compound; symmetry; case; functional; remark; engineering shear strain at peak shear stress [%]
PdSi (palladium monosilicide); Pnma, #62; MnP-type phase, lattice parameters b < a < c, shear deformation in the (001)[010] system with relaxation of the other stresses; GGA-PBEsol; "not checked against measurements; the structure may change to another form before the highest stress; in r2SCAN an instability sets in before the peak"; 26.2
GaP (gallium(III) phosphide); F-43m, #216; pure shear stress on the (111) plane in the [-1-12] direction; r²SCAN; not checked against measurements; 30.2
AlN; F-43m; in shear on (111) along [-1-12], other stresses relaxed; RPBE; "not checked against measurements; in r2SCAN an instability sets in before the peak"; 35